Simulation summary

1. tetragonal Ce4PuN5 [I4/mmm]: DFT (r2SCAN) site-resolved magnetic moment (Pu) 4.37 μ_B
2. orthorhombic Sc4GeS2 [Cmcm]: DFT (r2SCAN) real part of the dielectric function at 633 nm 3.3, ε2 at 633 nm 11
3. cubic HfIrCuIn [F-43m]: DFT (r2SCAN) unscreened Drude plasma frequency ħω_p 4.61 eV, lowest-energy plasmon 13.83 eV, fraction of incident sunlight absorbed by an opaque specimen 50 %, daylight transmission at 10 nm thickness 37 %, avg. Im ε_inter for λ from 800 to 2500 nm 13
4. rhombohedral Ir3In2S2 [R-3m]: DFT (r2SCAN) zz component of the S electric-field-gradient tensor in its principal axis system -2.93 ×10²¹ V/m², η of the EFG at S 0.00, size of the S NMR quadrupolar coupling CQ 4.92 MHz, S NQR frequency ν_NQR (highest line) 2.46 MHz
5. tetragonal V2AuSn [I4/mmm]: DFT (r2SCAN) D(EF) with spin-orbit interaction 0.43 per eV per atom
6. monoclinic CaTi3(BO3)4 [C2]: r2SCAN+U number of electrons in occupied 3d states per Ti atom 2.0, mean energy of the filled titanium 3d states measured from the valence band edge -4.36 eV, number of electrons in occupied 2p states per B atom 1.0, mean energy of the filled boron 2p states measured from the valence band edge -7.15 eV, number of electrons in occupied 2p states per O atom 5.0, mean energy of the filled oxygen 2p states measured from the valence band edge -5.47 eV
7. tetragonal LaCu2Sb2O4S2 [I4/mmm]: r2SCAN+rVV10 formation enthalpy -1.5 eV per atom
8. Sc2MgIn5 [Amm2]: DFT (r2SCAN) Mg–In nearest-neighbor distance 3.10 Å, Sc–In nearest-neighbor distance 3.11 Å, shortest In–In distance 3.12 Å